Calculated properties

DFT (r2SCAN) run on Ga dangling bond backed by two As atoms and one O atom near the Al₂O₃ interface with the cation-terminated (001) face of In₀.₅Ga₀.₅As, 0.5 Å into the In0.5Ga0.5As from interface 1, the upper cation-terminated (001) face of In0.5Ga0.5As against Al2O3, total charge 0, reaction: Ga-H → bare Ga + H on a nearby anion (remark: one path at one site in one model; only H's modes are counted; not checked against measurements) finished: zero-point correction to the forward barrier (with hydrogen) = -0.060 eV, zero-point correction to the forward barrier (with deuterium) = -0.042 eV, zero-point correction to the reverse barrier (with hydrogen) = -0.156 eV, zero-point correction to the reverse barrier (with deuterium) = -0.110 eV, zero-point correction to the reaction energy (with hydrogen) = 0.096 eV, zero-point correction to the reaction energy (with deuterium) = 0.068 eV
DFT (r2SCAN) run on regular near-interface Ge–Ge bond in GeO₂/Ge(001) model 2, 0.0 Å into the Ge from interface 1, total charge 0, reaction: Ge-Ge + H2 → Ge-H + H-Ge (remark: one path at one site in one model; only H's modes are counted; not checked against measurements) finished: zero-point correction to the forward barrier (with hydrogen) = -0.047 eV, zero-point correction to the forward barrier (with deuterium) = -0.033 eV, zero-point correction to the reverse barrier (with hydrogen) = -0.072 eV, zero-point correction to the reverse barrier (with deuterium) = -0.051 eV, zero-point correction to the reaction energy (with hydrogen) = 0.025 eV, zero-point correction to the reaction energy (with deuterium) = 0.018 eV
DFT (r2SCAN) run on dangling bond on an In atom bonded to two P and one O, close to the interface of In-terminated InP(001) with HfO₂, 0.9 Å into the InP from interface 2, the lower cation-terminated (001) face of InP against HfO2, total charge +1, reaction: In-H → bare In + H in a nearby bond (remark: one path at one site in one model; more than one step, with one saddle converged; the products have a lower arrangement; only H's modes are counted; not checked against measurements) finished: zero-point correction to the forward barrier (with hydrogen) = -0.021 eV, zero-point correction to the forward barrier (with deuterium) = -0.015 eV, zero-point correction to the reverse barrier (with hydrogen) = -0.065 eV, zero-point correction to the reverse barrier (with deuterium) = -0.046 eV, zero-point correction to the reaction energy (with hydrogen) = 0.043 eV, zero-point correction to the reaction energy (with deuterium) = 0.031 eV
DFT (r2SCAN) run on silicon dangling bond back-bonded to three silicon atoms near the interface of Al₂O₃ with Si(001), 0.5 Å into the Si from interface 2, the lower (001) face of Si against Al2O3, total charge -1, reaction: Si-H + H in a bond of the channel → bare Si + H2 (remark: one path at one site in one model; the bonds that change differ from those named; only H's modes are counted; the same calculation in HSE06 missed its lab check) finished: zero-point correction to the forward barrier (with hydrogen) = -0.119 eV, zero-point correction to the forward barrier (with deuterium) = -0.084 eV, zero-point correction to the reverse barrier (with hydrogen) = -0.073 eV, zero-point correction to the reverse barrier (with deuterium) = -0.052 eV, zero-point correction to the reaction energy (with hydrogen) = -0.046 eV, zero-point correction to the reaction energy (with deuterium) = -0.032 eV